Relaxed structures from a DFT study of these cases:
- a Ga vacancy with added H near the interface of amorphous HfO2 on amorphous InGaZnO4
- a Ga vacancy near the interface of amorphous HfO2 on amorphous InGaZnO4

They can include metastable forms and reference structures, such as a clean host or a free molecule. Learned potentials proposed many of the starting structures, and made any amorphous part.

A periodic cell (Ga19Hf40In20O160Zn20, charge +4, net moment 1 μB), relaxed in r2SCAN:
259
Lattice="11 0 0 0 11 0 0 0 26.3517" pbc="T T T"
O 8.013 1.199 0.029
O 6.117 8.518 0.139
In 1.753 9.419 0.303
O 4.43 5.845 0.389
O 5.279 0.216 0.478
Ga 0.797 4.428 0.689
O 10.279 5.631 0.721
O 3.479 8.373 0.68
In 9.678 2.129 0.989
Zn 5.252 2.165 1.036
O 0.187 7.984 1.192
O 7.697 9.91 1.512
O 7.155 5.469 1.637
Zn 6.927 7.508 1.606
In 4.922 9.685 1.832
In 1.901 1.119 1.92
O 0.697 2.882 1.935
O 0.776 10.325 1.931
O 1.783 5.464 1.953
In 9.702 9.536 1.958
Zn 7.316 0.707 2.085
Ga 8.993 5.555 2.113
In 3.64 6.651 2.149
O 3.641 2.28 2.216
O 6.614 2.483 2.417
O 8.684 7.456 2.399
O 9.198 3.732 2.607
Ga 0.678 6.876 2.605
O 9.286 0.916 2.745
O 5.303 7.825 2.799
O 3.27 10.6 2.768
Zn 2.92 3.918 2.854
Zn 6.181 4.273 2.906
O 2.083 7.856 3.232
O 4.499 4.97 3.449
O 5.858 10.96 3.407
O 10.413 5.974 3.625
Ga 1.813 9.705 3.589
Zn 4.291 1.124 3.725
In 0.026 3.873 3.768
Zn 8.193 2.497 3.921
O 10.225 9.236 4.003
O 1.235 0.608 4.153
O 1.907 4.049 4.515
In 8.996 7.552 4.597
In 10.201 0.299 4.652
In 5.676 7.236 4.755
O 7.364 5.989 4.917
Ga 6.788 10.391 4.857
O 7.198 8.658 4.966
O 6.785 3.197 5.109
O 10.111 2.652 5.161
O 8.169 0.597 5.285
O 3.767 6.572 5.298
O 2.478 9.539 5.341
O 3.745 1.972 5.442
In 3.553 4.492 5.647
In 2.08 0.572 6.11
Ga 2.959 7.972 6.138
Zn 5.495 2.079 6.154
Ga 7.098 4.651 6.161
O 5.843 0.035 6.336
O 0.056 10.538 6.532
O 9.748 7.417 6.565
O 4.734 8.377 6.796
Ga 10.61 3.065 6.898
O 5.427 4.905 7.01
Zn 0.196 8.643 6.968
Ga 7.763 0.891 7.106
O 0.997 1.903 7.436
O 1.716 7.461 7.361
Ga 4.759 10.082 7.487
O 8.265 4.75 7.583
O 10.96 4.757 7.561
O 9.234 2.071 7.705
O 2.968 4.348 7.695
Ga 9.581 6.038 7.723
Zn 5.462 6.853 7.71
O 6.535 2.118 7.804
O 3.017 10.598 7.811
O 8.428 10.465 8.044
Zn 1.611 5.692 8.192
In 10.413 0.304 8.363
Zn 2.206 2.758 8.659
O 7.077 7.21 8.692
Ga 4.673 4.295 8.771
In 8.008 3.212 9.078
O 0.391 9.337 9.064
O 5.579 10.265 9.105
In 7.381 9.158 9.246
O 4.108 2.596 9.348
O 4.477 6.155 9.289
Ga 2.192 9.871 9.34
Zn 5.595 1.239 9.507
O 9.863 6.724 9.487
O 6.266 4.334 9.998
O 3.359 8.677 10.149
O 10.029 1.039 10.188
O 1.885 5.744 10.2
Ga 10.439 8.357 10.314
O 7.249 1.762 10.402
O 1.405 2.847 10.431
O 2.054 0.26 10.456
In 6.268 6.416 10.524
Ga 3.256 6.871 10.523
O 8.893 9.291 10.789
O 8.976 3.902 10.898
Ga 9.386 5.661 10.936
O 6.165 8.554 11.078
Ga 4.698 9.777 11.13
O 4.893 0.604 11.308
Zn 0.564 1.121 11.3
In 3.261 1.851 11.305
In 8.554 0.534 11.499
Ga 1.45 4.369 11.476
Zn 6.742 3.197 11.697
O 7.962 6.496 11.816
O 0.297 7.802 11.868
O 10.937 5.629 11.975
O 4.398 6.456 12.028
O 3.205 3.869 12.117
In 7.701 8.565 12.607
O 3.991 9.384 12.795
O 10.391 0.851 12.908
In 9.584 3.179 12.926
O 0.626 3.376 12.94
O 7.398 10.578 12.936
O 7.832 2.119 13.019
O 2.408 1.117 13.129
Ga 4.33 4.875 13.064
O 6.104 4.244 13.261
Zn 4.642 7.785 13.495
Hf 10.559 6.75 13.696
O 9.483 8.411 13.746
O 9.13 5.088 13.868
Zn 7.271 5.838 13.867
Zn 10.037 10.272 14.037
Zn 3.238 10.585 13.955
O 6.563 7.643 14.149
O 1.601 5.708 14.22
Hf 1.131 1.982 14.353
Hf 7.064 0.842 14.528
O 1.108 8.024 14.628
O 0.951 9.327 14.609
O 4.404 5.054 14.89
O 5.274 1.8 15.209
O 10.252 2.784 15.174
O 4.224 7.691 15.358
O 8.626 10.918 15.385
Hf 5.868 3.694 15.542
O 1.896 5.76 15.5
O 5.893 10.4 15.469
O 0.329 0.495 15.56
O 2.239 2.845 15.672
O 10.361 6.238 15.704
O 7.766 2.514 15.768
O 2.94 10.789 15.823
Hf 9.348 4.474 15.927
O 7.271 5.2 15.904
Hf 5.936 8.498 16.135
Hf 9.577 1.286 16.459
Hf 3.842 6.125 16.581
Hf 4.63 0.456 16.8
Hf 1.17 10.007 16.776
O 7.736 8.055 16.889
O 4.702 4.06 17.164
O 0.247 4.265 17.227
O 10.853 8.4 17.18
Hf 0.659 6.521 17.276
O 2.442 7.738 17.266
Hf 2.168 3.356 17.535
O 5.406 6.93 17.498
O 4.897 9.597 17.715
O 8.884 4.827 17.807
O 10.453 10.796 17.754
Hf 7.31 6.09 17.977
O 5.989 1.299 18.102
O 3.553 1.9 18.13
O 2.415 5.353 18.113
Hf 9.093 8.958 18.156
O 9.438 2.145 18.253
O 2.304 10.402 18.335
O 8.056 10.616 18.666
O 1.152 2.263 18.848
Hf 3.446 8.608 18.928
Hf 5.354 3.14 19.084
Hf 10.325 3.858 19.128
O 6.355 4.87 19.119
O 10.908 6.148 19.137
O 8.392 7.29 19.202
Hf 9.873 0.592 19.655
O 1.599 8.127 19.739
Hf 2.693 0.905 19.77
Hf 6.639 0.486 19.958
O 3.839 6.886 20.028
O 10.014 9.264 19.978
O 7.031 2.505 20.192
O 8.944 4.759 20.338
Hf 1.748 6.113 20.27
O 4.714 1.399 20.41
O 3.511 9.973 20.479
O 0.742 0.247 20.598
O 0.804 4.283 20.635
O 9.999 2.383 20.677
O 4.345 3.944 20.664
Hf 9.445 6.629 20.869
O 8.393 0.349 21.07
Hf 0.687 9.277 21.164
O 2.453 2.096 21.447
O 6.196 10.028 21.427
Hf 7.777 3.717 21.668
Hf 4.609 5.772 21.678
O 0.272 7.115 21.676
O 8.17 7.867 21.842
Hf 0.586 2.55 21.88
O 6.579 5.349 22.028
O 2.548 5.992 22.095
Hf 4.302 2.462 22.323
Hf 4.321 9.481 22.333
Hf 8.081 9.809 22.397
O 2.232 8.854 22.533
O 8.964 5.546 22.707
O 5.115 7.55 22.729
O 10.223 9.572 22.652
O 6.347 2.601 22.843
O 4.199 0.404 22.881
O 8.958 2.927 23.155
O 4.223 4.382 23.183
O 0.644 0.986 23.448
Hf 7.307 6.803 23.437
Hf 1.6 7.135 23.462
O 0.581 3.607 23.55
O 8.626 0.167 24.015
O 7.236 8.856 24.047
O 3.343 2.259 24.326
Hf 9.752 4.535 24.334
Hf 10.514 10.543 24.439
Hf 7.533 2.056 24.462
O 0.149 6.166 24.53
O 4.113 9.418 24.516
O 6.226 0.47 24.584
O 3.03 6.507 24.674
O 5.907 6.049 24.77
O 0.718 8.752 24.924
Hf 4.231 0.412 24.952
Hf 1.273 2.161 25.005
O 8.579 6.51 25.058
Hf 3.954 4.469 25.177
O 8.131 3.818 25.354
Hf 4.639 7.571 25.36
O 5.472 3.278 25.831
Hf 10.2 7.382 25.825
Hf 7.353 10.138 25.779
O 10.694 3.349 25.881
O 9.352 9.33 25.878
O 10.944 0.83 25.983
O 2.226 3.838 26.013
O 2.473 0.479 26.144
Zn 6.738 4.883 26.185

A periodic cell (Ga19Hf40In20O160Zn20, charge -1, net moment 2 μB), relaxed in r2SCAN:
259
Lattice="11 0 0 0 11 0 0 0 26.3517" pbc="T T T"
O 7.872 1.057 0.062
O 6.056 8.403 0.102
In 1.724 9.319 0.23
O 4.397 5.713 0.429
O 5.182 0.097 0.469
Ga 0.885 4.342 0.709
O 3.443 8.273 0.662
In 9.541 2.162 0.885
O 10.394 5.609 0.9
Zn 5.242 2.033 0.989
O 0.204 7.974 1.12
O 7.635 9.785 1.53
Zn 6.992 7.52 1.593
O 7.196 5.441 1.678
In 4.847 9.575 1.817
In 1.893 1.054 1.904
In 9.702 9.559 1.866
O 0.752 10.304 1.855
O 0.759 2.855 1.986
O 1.859 5.372 1.982
Zn 7.274 0.608 2.07
O 3.666 2.174 2.2
Ga 9.006 5.526 2.247
In 3.651 6.612 2.19
O 8.788 7.465 2.334
O 6.608 2.433 2.386
Ga 0.66 6.775 2.466
O 9.225 3.675 2.65
O 9.255 0.877 2.656
O 5.37 7.759 2.784
O 3.212 10.467 2.83
Zn 2.966 3.792 2.915
Zn 6.185 4.236 2.866
O 1.994 7.837 3.122
O 5.859 10.866 3.41
O 4.523 4.908 3.479
O 10.477 5.943 3.649
Ga 1.629 9.628 3.578
Zn 4.25 0.958 3.715
In 0.111 3.854 3.794
Zn 8.136 2.478 3.864
O 10.33 9.309 3.933
O 1.222 0.656 4.091
O 7.68 5.99 4.549
In 9.14 7.612 4.55
In 10.194 0.396 4.601
O 2.004 4.032 4.596
In 5.804 7.189 4.755
Ga 6.841 10.394 4.867
O 3.69 6.854 4.964
O 7.296 8.664 4.996
O 6.796 3.271 5.099
O 8.173 0.695 5.245
O 10.198 2.688 5.224
O 3.754 1.752 5.397
O 2.098 9.474 5.423
In 3.651 4.846 5.578
Ga 7.283 4.829 5.93
In 2.021 0.654 6.086
Zn 5.429 2.186 6.106
Ga 3.011 8.052 6.136
O 5.652 5.631 6.339
O 5.976 0.106 6.356
O 9.912 7.534 6.507
O 10.976 10.755 6.495
O 4.766 8.495 6.751
Zn 0.378 8.804 6.855
Ga 10.628 3.133 6.972
Ga 7.733 1 7.105
O 8.329 4.928 7.448
O 1.834 7.46 7.397
Ga 4.867 10.17 7.499
O 1.004 1.985 7.586
O 3.284 4.532 7.6
O 0.034 4.833 7.551
Ga 9.713 6.191 7.718
Zn 5.598 6.996 7.747
O 3.128 10.74 7.7
O 9.183 2.203 7.761
O 6.452 2.253 7.764
Zn 1.737 5.653 8.137
O 8.442 10.602 8.069
In 10.391 0.427 8.415
O 7.234 7.306 8.705
O 0.562 9.572 8.85
In 7.835 3.474 8.984
Zn 2.042 2.331 9.147
O 5.716 10.446 9.097
Ga 4.213 4.557 9.288
O 4.553 6.473 9.286
In 7.558 9.226 9.328
Ga 2.332 10.053 9.258
O 10.167 6.863 9.424
Zn 5.548 1.459 9.491
O 3.968 2.7 9.569
O 6.11 4.482 10.037
O 3.577 8.946 10.018
O 2.457 5.375 10.117
O 2.188 0.564 10.231
O 7.238 1.924 10.327
Ga 10.885 8.597 10.311
O 10.137 0.992 10.361
Ga 3.197 7.143 10.53
O 9 4.058 10.649
In 6.37 6.587 10.586
O 9.15 9.223 10.736
Ga 9.626 5.797 10.843
O 1.375 2.82 10.932
O 1.399 7.656 10.985
Ga 4.911 9.887 11
O 6.376 8.73 11.092
O 5.033 0.711 11.315
In 8.469 0.645 11.476
Zn 0.678 0.676 11.549
In 3.36 1.896 11.603
Ga 1.7 4.456 11.693
O 8.177 6.529 11.699
Zn 6.843 3.347 11.752
O 0.557 9.714 11.772
O 0.012 5.283 11.922
O 4.554 6.794 11.935
O 3.482 3.952 12.203
In 9.911 3.263 12.501
In 8.614 8.55 12.75
O 4.3 9.585 12.772
O 7.99 2.195 12.903
Ga 4.453 5.262 12.943
Zn 1.154 8.335 12.971
O 7.776 10.504 13.019
O 10.764 1.48 13.078
O 6.198 4.566 13.15
O 2.577 0.967 13.29
O 10.354 7.53 13.405
Zn 5.516 8.301 13.367
O 2.077 6.598 13.492
O 1.065 3.879 13.588
Zn 7.761 5.842 13.746
O 7.161 7.664 13.913
O 9.361 4.651 13.991
Hf 0.212 5.783 14.128
Zn 3.229 10.309 14.18
Hf 1.293 2.017 14.45
Hf 7.377 0.886 14.617
O 4.294 5.484 14.781
O 1.891 8.855 14.778
O 5.583 2.23 15.019
O 4.718 8.218 15.201
Hf 2.998 7.096 15.286
Hf 5.726 4.193 15.376
O 8.73 10.812 15.534
O 0.66 0.343 15.601
O 8.355 2.378 15.669
O 7.346 5.245 15.733
O 5.968 10.816 15.713
O 2.782 2.547 15.82
O 1.645 5.628 15.849
O 10.952 2.784 15.858
O 10.198 6.007 15.926
O 3.313 10.706 16.084
Hf 9.216 4.21 16.169
Hf 9.903 1.053 16.479
Hf 4.478 1.255 16.49
Hf 5.828 9.016 16.718
Hf 1.283 9.736 16.688
O 7.506 8.037 16.91
O 10.801 8.241 17.133
O 2.399 7.826 17.15
O 5.379 4.209 17.301
Hf 0.597 6.395 17.44
Hf 1.745 3.322 17.452
O 10.894 4.309 17.629
O 5.053 7.367 17.797
O 10.433 10.57 17.835
O 5.816 1.429 18.022
O 8.324 4.574 17.96
Hf 6.782 6.06 18.057
Hf 9.036 8.749 18.109
O 3.45 2.263 18.247
O 9.332 1.965 18.256
O 2.222 10.24 18.356
O 5.11 9.86 18.509
O 2.12 5.101 18.555
O 7.939 10.379 18.588
O 1.017 1.993 18.7
Hf 3.524 8.479 18.97
Hf 5.205 3.191 19.12
O 8.12 7.139 19.146
Hf 9.831 3.765 19.278
O 10.597 6.071 19.313
Hf 9.64 0.443 19.6
O 5.841 5.268 19.631
Hf 6.294 0.22 19.725
Hf 2.535 0.83 19.661
O 1.659 7.739 19.685
O 9.967 8.82 19.976
O 6.83 2.475 20.138
O 4.539 1.25 20.36
Hf 1.393 5.725 20.361
O 8.648 4.767 20.542
O 0.472 0.144 20.602
O 4.274 7.57 20.61
O 2.982 9.899 20.604
O 9.661 2.208 20.748
O 0.428 4.007 20.74
O 4.16 3.814 20.769
O 8.099 0.164 20.925
Hf 9.262 6.7 20.87
Hf 0.785 9.093 21.012
O 2.259 1.962 21.388
O 5.973 9.902 21.43
Hf 4.69 5.703 21.538
Hf 7.541 3.508 21.696
O 0.165 6.994 21.748
O 7.888 7.816 21.833
Hf 0.364 2.214 21.85
O 2.566 5.917 21.972
O 6.522 5.186 22.247
Hf 4.174 9.207 22.224
Hf 4.119 2.315 22.296
Hf 7.896 9.766 22.377
O 2.07 8.67 22.592
O 10.055 9.529 22.57
O 4.028 0.205 22.828
O 6.158 2.402 22.861
O 8.963 5.652 22.87
O 5.085 7.372 23.064
O 8.707 2.886 23.242
O 4.158 4.268 23.194
O 0.603 0.796 23.449
Hf 1.536 6.939 23.425
O 0.397 3.373 23.51
Hf 7.251 6.712 23.531
O 8.507 0.107 24.014
O 7.252 8.749 24.108
O 3.255 2.103 24.282
Hf 9.694 4.409 24.32
Hf 10.394 10.403 24.36
O 3.957 9.253 24.499
O 6.115 0.298 24.565
Hf 7.303 1.99 24.563
O 0.103 6.007 24.601
O 2.96 6.327 24.694
Hf 4.119 0.229 24.853
O 5.891 5.826 24.861
O 0.609 8.624 24.883
Hf 1.197 2.056 24.989
Hf 4.011 4.343 25.156
O 8.479 6.352 25.271
Hf 4.585 7.413 25.296
O 8.241 3.601 25.596
O 5.573 3.058 25.717
Hf 7.275 10.018 25.778
O 10.788 0.805 25.917
O 10.747 3.348 25.923
Hf 10.157 7.264 25.858
O 9.299 9.245 25.904
O 2.267 3.683 25.998
O 2.38 0.38 26.11
Zn 6.885 4.859 26.219

A periodic cell (Ga19Hf40In20O160Zn20, charge -3), relaxed in r2SCAN:
259
Lattice="11 0 0 0 11 0 0 0 26.3517" pbc="T T T"
O 7.883 1.066 0.05
O 6.055 8.404 0.106
In 1.721 9.32 0.242
O 4.387 5.717 0.432
O 5.181 0.104 0.456
Ga 0.866 4.355 0.707
O 3.438 8.271 0.665
In 9.546 2.161 0.896
O 10.367 5.607 0.891
Zn 5.229 2.044 0.996
O 0.195 7.974 1.126
O 7.623 9.803 1.525
Zn 6.971 7.5 1.6
O 7.175 5.428 1.703
In 4.849 9.581 1.806
O 0.734 10.31 1.847
In 1.867 1.066 1.894
In 9.686 9.566 1.873
O 0.736 2.864 1.979
O 1.841 5.392 1.968
Zn 7.269 0.625 2.06
O 3.644 2.181 2.186
Ga 8.99 5.535 2.248
In 3.647 6.611 2.207
O 6.62 2.445 2.345
O 8.772 7.474 2.321
Ga 0.652 6.788 2.48
O 9.26 0.871 2.652
O 9.216 3.68 2.654
O 5.359 7.772 2.791
O 3.196 10.485 2.778
Zn 2.951 3.794 2.913
Zn 6.198 4.224 2.969
O 1.981 7.859 3.119
O 5.831 10.885 3.377
O 4.491 4.912 3.467
O 10.457 5.952 3.646
Ga 1.636 9.656 3.575
Zn 4.211 0.952 3.714
In 0.086 3.854 3.804
Zn 8.144 2.463 3.87
O 10.309 9.312 3.933
O 1.2 0.666 4.085
O 7.655 6.031 4.548
In 10.183 0.384 4.633
O 1.975 4.061 4.572
In 9.121 7.626 4.562
In 5.774 7.244 4.787
Ga 6.813 10.431 4.842
O 3.655 6.872 4.942
O 6.739 3.342 4.983
O 7.285 8.707 4.969
O 8.145 0.738 5.213
O 10.181 2.681 5.231
O 3.705 1.786 5.366
O 2.199 9.55 5.374
In 3.614 4.871 5.578
Ga 7.25 4.848 5.913
In 2.001 0.655 6.11
Zn 5.387 2.213 6.072
Ga 2.979 8.077 6.119
O 5.905 0.148 6.281
O 5.621 5.648 6.31
O 9.861 7.539 6.525
O 10.98 10.728 6.513
O 4.754 8.505 6.71
Ga 10.596 3.14 6.992
Zn 0.3 8.794 6.979
Ga 7.7 1.023 7.099
O 8.315 4.904 7.406
O 1.789 7.487 7.362
O 0.009 4.85 7.519
Ga 4.83 10.191 7.467
O 0.967 1.977 7.601
O 3.236 4.562 7.576
O 6.455 2.324 7.662
Ga 9.661 6.193 7.743
O 3.091 10.757 7.736
O 9.165 2.203 7.77
Zn 5.55 6.992 7.752
O 8.441 10.596 7.972
Zn 1.696 5.678 8.169
In 10.351 0.429 8.461
O 7.228 7.262 8.646
O 0.525 9.598 8.905
In 7.779 3.494 8.971
O 5.772 10.512 8.964
Zn 1.957 2.288 9.202
O 4.507 6.461 9.247
In 7.484 9.219 9.227
Ga 4.155 4.546 9.297
Ga 2.328 10.016 9.305
O 10.2 6.835 9.419
Zn 5.463 1.433 9.478
O 3.895 2.675 9.515
O 6.077 4.489 10.026
O 3.66 8.956 9.95
O 2.443 5.343 10.099
O 2.039 0.47 10.344
O 7.165 1.947 10.277
O 10.063 1.052 10.401
Ga 10.879 8.639 10.417
Ga 3.173 7.155 10.526
O 9.007 4.056 10.594
In 6.361 6.613 10.586
O 9.058 9.234 10.587
Ga 9.651 5.785 10.838
O 1.351 2.807 10.964
O 1.482 7.815 10.956
O 6.35 8.748 10.998
Ga 4.863 9.842 11.136
O 4.964 0.668 11.281
In 8.324 0.604 11.382
In 3.299 1.826 11.598
Zn 0.503 0.473 11.659
Zn 6.807 3.349 11.736
Ga 1.747 4.436 11.689
O 8.201 6.527 11.669
O 0.028 5.213 11.917
O 4.554 6.72 11.858
O 0.005 9.64 12.088
O 3.545 3.901 12.154
In 9.907 3.214 12.407
In 8.833 8.657 12.734
O 4.265 9.392 12.831
O 7.977 2.176 12.855
Ga 4.471 5.242 12.913
Zn 1.154 8.322 12.965
O 7.749 10.509 13.005
O 10.789 1.527 13.155
O 6.239 4.579 13.156
O 2.62 0.924 13.347
O 10.383 7.39 13.442
O 2.132 6.562 13.487
Zn 5.681 8.367 13.485
O 1.206 3.877 13.596
Zn 7.885 5.9 13.697
O 7.358 7.739 13.885
O 9.421 4.585 13.985
Hf 0.28 5.721 14.118
Zn 3.29 10.266 14.194
Hf 1.337 2.027 14.43
Hf 7.422 0.883 14.594
O 4.335 5.466 14.763
O 1.911 8.821 14.809
O 5.64 2.234 15.029
Hf 5.792 4.208 15.339
Hf 3.043 7.082 15.268
O 4.774 8.173 15.314
O 8.786 10.806 15.502
O 0.712 0.329 15.625
O 8.423 2.366 15.65
O 7.41 5.252 15.707
O 6.02 10.815 15.722
O 2.84 2.532 15.839
O 0.041 2.782 15.902
O 1.72 5.6 15.882
O 10.264 5.976 15.93
O 3.371 10.682 16.106
Hf 9.253 4.206 16.151
Hf 9.954 1.041 16.461
Hf 4.513 1.256 16.48
Hf 1.329 9.713 16.675
Hf 5.853 9.03 16.759
O 7.528 8.023 16.919
O 10.833 8.23 17.142
O 2.444 7.803 17.173
O 5.449 4.248 17.297
Hf 1.767 3.311 17.437
Hf 0.641 6.384 17.432
O 10.926 4.306 17.657
O 10.433 10.556 17.838
O 5.115 7.383 17.908
O 5.847 1.446 18.028
O 8.351 4.566 17.955
Hf 6.782 6.067 18.058
Hf 9.059 8.737 18.101
O 9.356 1.951 18.248
O 3.482 2.271 18.258
O 2.239 10.226 18.37
O 5.105 9.89 18.545
O 2.15 5.088 18.579
O 7.939 10.357 18.589
O 1.05 1.975 18.699
Hf 3.552 8.47 18.977
Hf 5.229 3.209 19.105
O 8.145 7.135 19.154
Hf 9.828 3.758 19.263
O 10.621 6.083 19.321
Hf 9.65 0.431 19.589
Hf 2.557 0.828 19.65
Hf 6.301 0.228 19.721
O 5.861 5.267 19.656
O 1.687 7.734 19.708
O 9.985 8.821 19.983
O 6.845 2.491 20.143
O 4.558 1.252 20.373
Hf 1.401 5.713 20.358
O 8.665 4.772 20.547
O 0.478 0.144 20.608
O 4.282 7.578 20.65
O 2.983 9.9 20.627
O 9.67 2.199 20.74
O 0.432 4 20.746
O 4.175 3.815 20.768
O 8.107 0.159 20.921
Hf 9.276 6.707 20.864
Hf 0.81 9.093 21.009
O 2.269 1.959 21.387
Hf 4.696 5.702 21.539
O 5.981 9.906 21.45
Hf 7.549 3.526 21.696
Hf 0.37 2.209 21.838
O 0.171 6.998 21.761
O 7.899 7.816 21.843
O 2.57 5.912 21.978
Hf 4.183 9.207 22.232
Hf 4.126 2.316 22.289
O 6.525 5.193 22.263
Hf 7.9 9.768 22.376
O 2.075 8.67 22.61
O 10.057 9.53 22.581
O 4.03 0.212 22.835
O 6.165 2.411 22.863
O 8.961 5.647 22.875
O 5.093 7.375 23.087
O 8.718 2.882 23.235
O 4.161 4.27 23.195
O 0.607 0.795 23.45
Hf 1.534 6.937 23.42
O 0.396 3.371 23.508
Hf 7.252 6.717 23.543
O 8.51 0.116 24.011
O 7.254 8.759 24.112
O 3.255 2.114 24.287
Hf 9.69 4.413 24.32
Hf 10.397 10.405 24.362
O 3.964 9.259 24.509
O 6.117 0.308 24.561
Hf 7.314 1.992 24.553
O 0.104 6.009 24.609
O 2.96 6.324 24.694
Hf 4.119 0.236 24.856
O 5.896 5.827 24.877
O 0.608 8.63 24.892
Hf 1.192 2.063 24.985
Hf 3.998 4.345 25.154
O 8.478 6.375 25.268
Hf 4.584 7.409 25.302
O 8.221 3.621 25.576
O 5.562 3.069 25.723
Hf 7.272 10.026 25.778
O 10.789 0.814 25.918
O 10.734 3.35 25.921
Hf 10.153 7.27 25.862
O 9.296 9.256 25.908
O 2.251 3.692 25.997
O 2.374 0.381 26.104
Zn 6.836 4.822 26.256
